{"formula": "MgSiAsP", "sg": "Cc", "xc": "r2SCAN meta-GGA", "percent change of axes for 1 percent of volume (a)": 0.24, "percent change of axes for 1 percent of volume (b)": 0.24, "percent change of axes for 1 percent of volume (c)": 0.40}
{"formula": "Zn2La", "sg": "Imma", "xc": "r2SCAN meta-GGA", "resistivity at 300 K [μΩ cm]": 83}